Computed values

Q: What does DFT-r2SCAN give for Cu on Zr's site in monoclinic ZrO2 in P21/c (charge -3, atom: O with 3 Zr at 2.05 to 2.17 Å, 3.1 Å from the defect)?
A: The O Bader charge q (ground state) is -1.32 e and the Bader charge difference Δq of O (defective minus pristine crystal) is 0.04 e.